formula	method	result
Si-face 3C-SiC(111) terminated with 2/3 F and 1/3 Cl under +2% strain	PBEsol	energy of grafting -0.961 eV per site
CH3 on Si(111) at +3% strain	our DFT code (LDA)	energy of grafting 0.283 eV per site
I on strained Si(111) (ε = −1%)	VASP (PBE)	energy of grafting -0.322 eV per site; ionization potential 4.80 eV
⅓ Cl + ⅓ F + ⅓ H on diamond (111) at +2.5% strain	PBEsol	energy of grafting 0.805 eV per site
Ge(111) with an overlayer of H	PBEsol	energy of grafting 0.000 eV per site
Si-face 3C-SiC(111) terminated with 2/3 H and 1/3 OH under +2% strain	PBEsol	energy of grafting -0.257 eV per site
+3% strained diamond (111) with a mixed 2:1 H/NH2 termination	PBEsol	energy of grafting 0.315 eV per site
Si(111) surface with 2/3 ML Cl and 1/3 ML NC	PBEsol	energy of grafting -0.508 eV per site
−2.3% strained C-terminated 3C-SiC(111) surface functionalized with ⅔ CN and ⅓ As	PBEsol	energy of grafting 0.403 eV per site
equimolar mixed monolayer of CN, F and P chemisorbed on C-terminated 3C-SiC(111) strained by −1%	PBEsol	energy of grafting 0.595 eV per site
−3% strained Si-terminated 3C-SiC(111) surface functionalized with ⅔ CN and ⅓ As	PBEsol	energy of grafting 0.569 eV per site
−0.5% strained Si(111) with a mixed 2:1 P/CF3 termination	VASP (PBE)	energy of grafting 0.184 eV per site; ionization potential 6.08 eV; electron affinity χ 5.55 eV